First-principles data

1. tetragonal CoLa₂O₄ (No. 139), biaxially strained by -1% in the (110) plane: DFT (PBE) density of states within about 0.2 eV of the Fermi level 0.377 states/eV per atom, spin polarisation near the Fermi level -65.12 %, largest spin moment on one atom 1.439 μB, energy relative to the unstrained cell 1.916 meV/atom, mean in-plane stress, positive in tension -2.211 GPa; vs measured: unstrained CoLa2O4 (Cmce): ordered moment = 2.9 μB (for Co)
2. Ti2W3CN4 (P3m1), -1% biaxial strain in the (0001) plane: PET-MAD-S 1.6 (machine-learned potential) energy relative to the unstrained cell 3.770 meV/atom, mean in-plane stress, positive in tension -6.093 GPa
3. LiCsH₄SO₅ (No. 8), biaxially strained by -3% in the (001) plane: r2SCAN+rVV10 hole mass (harmonic mean over directions) 3.192 m_e
4. Sn₅Ge₃O₈ (No. 44): HSE06@PBE calculated band gap 0.78 eV